Computed values

- trigonal calcium aluminum sulfide Ca2Al2S5 (No. 164): rev-vdW-DF2 volume 22.4 Å³/atom
- rhombohedral potassium lithium mercury arsenide KLiHgAs (No. 160): mBEEF volume 26.8 Å³/atom